According to HSE, a neutral V_Zr center in tetragonal Sn2ZrSc3 in P-4m2 (periodic cell with 24 atoms) (remark: doubtful: the average over energy may be far from the value at the Fermi level itself, and can even change the other way) has a density of states within about 0.4 eV of the Fermi energy of 0.581 states/eV per atom.
At the AM05 level, the tetragonal ordered Cd0.4Zn0.6S0.8Se0.2(1 0 0) surface in I-4m2 (3.9 Å thick layer) shows an electron affinity (EA) of 3.05 eV.
According to r²SCAN+rVV10, V substituting for Ga in D019 Mn3Ga in P63/mmc (1 in 6) (remark: not the ground state; doubtful) has a ΔE_sub of 0.19 eV.
At the r²SCAN level, a neutral V_F center (site 2 of 6) in a sheet of MnAs2F12 (periodic cell with 45 atoms) (remark: doubtful) shows an E_vac − E_VBM of 8.25 eV.
At the HSE level, the orthorhombic YGe3(1 0 0) surface in Cmcm (8.0 Å thick layer) (remark: doubtful) shows a density of states within about 0.2 eV of the Fermi energy of 0.468 states/eV per atom.
At the r²SCAN level, KAg3ZrSe4 in P-43m shows a CBM effective mass of 0.30 m_e.
According to r²SCAN, cubic Rh2MnSc in Fm-3m has a Θ_D (elastic) of 390.0 K.
According to PET-OMat-S (machine-learned potential), Al5N4P in Imm2 has a formation energy of -1.13 eV per atom.
According to HSE, the (010) surface of MgHg4Te5 in R3m (6.9 Å film) (remark: doubtful: the cell's symmetry or starting geometry may have kept it from a lower structure) has an electron affinity (EA) of 3.82 eV.
According to GGA-PBEsol, La2Cu3Si in P63/mmc has a density of states within about 0.4 eV of the Fermi energy of 0.430 states/eV per atom.
According to HSE, orthorhombic MnZrP in Pnma has a density of states within about 0.4 eV of the Fermi energy of 0.381 states/eV per atom, a spin polarisation in the vicinity of the Fermi level of -2.22 % and a largest single-site spin moment (m_max) of 3.043 μ_B.
At the r²SCAN level, a neutral V_In center in orthorhombic ZnInScSe3 in Cmcm (36 atoms per supercell, pure elements as reference) shows an E_form of 0.92 eV.
At the r²SCAN+rVV10 level, a Cd_Ta center in tetragonal ditantalum silicide in I4/mcm (substitution level 1/16) shows a density of states within about 0.4 eV of the Fermi energy of 0.515 states/eV per atom.
At the PET-OMat-S (machine-learned potential) level, orthorhombic Ga3NiMg2 in Cmcm shows a formation energy of -0.23 eV per atom.
According to r²SCAN, the monoclinic SrSbS2I(1 1 0) surface in P21/m (16.8 Å thick layer) (remark: doubtful: the cells may differ in a second way, such as a distortion that only some of them made, so their differences needn't come from the stated change) has a γ_surf of 0.15 J/m².
According to r²SCAN, monoclinic GaInNAs in Cm has a lattice parameter a of 13.83 Å, a unit-cell parameter b of 3.733 Å and a unit-cell parameter c of 6.545 Å.
At the HSE level, a neutral Au_Ga center (site 2 of 2) in tetragonal Ga3AuSc4 in P4/mmm (periodic cell with 32 atoms) shows a density of states within about 0.4 eV of the Fermi energy of 0.413 states/eV per atom.
At the HSE level, MnPd4Cu4 in I4/mmm (remark: doubtful: it includes the strain energy of another functional's geometry) shows a formation energy of -0.27 eV per atom.
At the optB88-vdW level, a S_Se center (site 5 of 5) in triclinic W3NbSe5Te3 in P1 (substitution level 1/10) shows a density of states within about 0.4 eV of the Fermi energy of 0.436 states/eV per atom.
According to HSE, the rhombohedral RhZnF6(10-10) surface in R-3 (4.3 Å thick layer) has a net magnetic moment μ of 0.12 μ_B/atom.
At the r²SCAN+rVV10 level, a neutral N-on-C antisite in CoAg3C6N6 in P-31m (32-atom cell) shows a total spin moment m_s of the cell of 1 μ_B and a largest single-site spin moment (m_max) of 0.666 μ_B.
At the DFT-LDA level, a neutral As_Al center (site 2 of 5) in monoclinic Al5NAs4 in Cm (50 atoms per supercell, pure elements as reference) (remark: doubtful: it includes the strain energy of another functional's geometry) shows an E_form of 2.30 eV.
At the r²SCAN level, the tetragonal Ru5ZrSc4(1 1 0) surface in P4/mmm (4.5 Å thick layer) shows a density of states within about 0.2 eV of the Fermi energy of 0.938 states/eV per atom.
According to r²SCAN, tetragonal ordered BeS0.5Se0.5 in I-42d has a calculated largest E_g near the Fermi energy of 3.274 eV and a calculated energy of the lowest unoccupied state relative to the highest occupied state of 3.274 eV.
According to vdW-DF-C09, the tetragonal CaRbCsCl4(1 0 0) surface in I4mm (13.3 Å thick layer) has an E_vac − E_VBM of 5.84 eV.
According to HSE, the (001) surface of MnPd4 in I4/m (3.9 Å film) (remark: not the ground state; doubtful: it includes the strain energy of another functional's geometry) has a γ_surf of 1.50 J/m².
At the r²SCAN level, tetragonal Cd4Ac4As3PO4 in I4mm shows a formation energy of -2.04 eV per atom.
According to PET-OMat-S+D3(BJ) (machine-learned potential), trigonal NiBaO2 in P3121 has a compression modulus of 84 GPa.
At the HSE level, a neutral V_Ge center (site 3 of 4) in tetragonal ordered Sn0.125Ge0.875 in P-4m2 (periodic cell with 32 atoms) shows a calculated energy of the lowest unoccupied state relative to the highest occupied state of 0.000 eV.
At the GGA-PBEsol level, tetragonal Ni8P in I4/mmm shows a formation energy of -0.16 eV per atom.
According to r²SCAN+rVV10, a neutral V_Te center (site 1 of 3) in monoclinic W3TaS5Te3 in Pm (periodic cell with 24 atoms) has a density of states within about 0.4 eV of the Fermi energy of 0.372 states/eV per atom.
At the DFT-LDA level, tetragonal PdTaTiHf in P4mm (remark: doubtful: it includes the strain energy of another functional's geometry) shows a formation energy of -0.33 eV per atom.